Simulation summary

Formula & Symmetry & System & Functional & Remark & Result \\
\hline
Hf2NiSi2 & P4/mbm & neutral Ni-on-Si antisite, 30-atom cell, from the pure elements & BEEF-vdW & doubtful: it includes the strain energy of another functional's geometry & formation energy 0.72 eV \\
trigonal W$_{2}$Al(11$\bar{2}$0) surface & P$\bar{3}$m1, no. 164 & 13.3 Å film & MS-PBEl & doubtful: it includes the strain energy of another functional's geometry & surface energy 2.67 J/m2 \\
Pd2NiTe2 & Ibam & (010) surface, 11.3 Å film & GGA-PBEsol & - & density of states within about 0.2 eV of the Fermi level 0.508 states/eV per atom \\
tetragonal perovskite PbTiO$_{3}$ & - & vanadium dopant on a Ti site, 25% V & PBEsol+SOC & doubtful & calculated widest gap near the Fermi level 1.129 eV \\
tetragonal BaZn$_{3}$Ga & I4mm, no. 107 & - & r²SCAN+D3(BJ)-ATM+SOC & - & formation energy -0.29 eV/atom \\
trigonal Eu$_{3}$Cu$_{2}$Zn$_{2}$P$_{4}$ & P$\bar{3}$m1, no. 164 & Sb$_\text{P}$ (4-fold site), 1 in 12 & GGA-PBEsol & - & density of states within about 0.4 eV of the Fermi level 1.742 states/eV per atom; spin polarisation near the Fermi level 94.88 %; net spin moment of the cell 62.98 μB; largest spin moment on one atom 6.769 μB \\
tetragonal CdSb$_{2}$ & I4$_{1}$22, no. 98 & Sb$_\text{Cd}$[0], 24-atom cell & GGA-PBEsol & - & density of states within about 0.4 eV of the Fermi level 0.302 states/eV per atom \\
Pt3Cu2Al3 & P4mm & neutral Al-on-Cu antisite (next to 8 Al and 4 Pt), 32-atom cell, from the pure elements & MACE-MPA-0 (machine-learned potential) & - & formation energy -0.32 eV \\
Ba2MgF6 & P-3m1 & neutral Li interstitial, 27-atom cell & GGA-PBEsol & - & calculated widest gap near the Fermi level 7.500 eV; calculated gap between filled and empty levels 0.000 eV \\
rhombohedral Ga$_{5}$PAs$_{3}$Sb & R3m, no. 160 & - & r²SCAN & - & formation energy -0.39 eV/atom \\
tetrataenite (NiFe) & - & Li$_\text{Fe}$, 1 in 16 & r²SCAN & - & substitution energy 0.68 eV \\
trigonal KNaPH & P3m1, no. 156 & - & BLYP & - & volume 24.8 Å³/atom \\
tetragonal Hf$_{2}$Ge & I4/mcm, no. 140 & Ba$_\text{Hf}$, 1 in 16 & r²SCAN+SOC & - & density of states within about 0.4 eV of the Fermi level 0.534 states/eV per atom \\
NaFeF3 & Pnma & (100) surface, 8.5 Å film & HSE06 & - & electron affinity 2.11 eV \\
tetragonal Ba$_{2}$MnO$_{4}$ & I4/mmm, no. 139 & - & HSE03 & not the ground state & net magnetic moment 0.43 μB/atom \\
trigonal CsHgAlF$_{6}$ & P312, no. 149 & - & HSE06 & - & calculated widest gap near the Fermi level 5.298 eV; calculated gap between filled and empty levels 5.298 eV \\
rhombohedral Ca$_{4}$Ga$_{2}$Al(10$\bar{1}$1) surface & R$\bar{3}$m, no. 166 & 13.1 Å film & r²SCAN & - & mean distance to the nearest neighbour 3.072 Å; distance between the film's outermost nuclei 12.14 Å; shortest distance between two atoms 2.955 Å \\
tetragonal Sr$_{2}$SnO$_{4}$ & P4$_{2}$/ncm, no. 138 & Ge$_\text{Sn}$, 1 in 4 & HSE06 & doubtful: this method may have relaxed the cell to another structure than the given one & substitution energy -0.18 eV \\
tetragonal Sr$_{2}$Zr$_{2}$Sb$_{2}$OF$_{2}$(100) surface & I4/mmm, no. 139 & 4.3 Å film & HSE06 & - & ionization energy 3.27 eV \\
triclinic Ta$_{3}$Ti$_{2}$VC$_{6}$ & P$\bar{1}$, no. 2 & Sn$_\text{Ta}$ (site 2 of 2), 1 in 6 & HSEsol & - & density of states within about 0.4 eV of the Fermi level 0.290 states/eV per atom \\
LaZnSi & I-4m2 & (100) surface, 4.2 Å film & HISS+SOC & - & electron affinity 2.69 eV \\
monoclinic InBr$_{3}$ & C2/m, no. 12 & 2D slab, 3 layers & r²SCAN+D3(BJ) & - & electron affinity 4.31 eV \\
hexagonal ZrO & P$\bar{6}$2m, no. 189 & Pt$_\text{Zr}$ (3-fold site), 11.1% Pt & GGA-PBEsol & - & density of states within about 0.4 eV of the Fermi level 0.261 states/eV per atom \\
monoclinic YScN$_{2}$(010) surface & C2/m, no. 12 & 14.9 Å film & GGA-PBEsol & - & work function 2.94 eV \\